[r2SCAN] Pb3SnSe3Te in Amm2, neutral V_Se center (next to 4 Pb and 2 Sn), relative to the pure elements, supercell of 32 atoms: formation energy = 2.49 eV
[LDA] Y2C3N6 in C2/m, Al_C center (site 1 of 2), 1 of 9 replaced: net spin moment of the cell = 1 μB, largest spin moment on one atom = 0.566 μB
[PBEsol] ErAgTe2 in P-421m (remark: doubtful): lattice constant c = 4.736 Å
[LDA] Y2S3 (yttrium sulfide) in Pnma, (010) surface, slab thickness = 7.7 Å: calculated band gap = 1.97 eV; vs experiment: bulk Y2S3 (monoclinic, P21/m): band gap 2.58 eV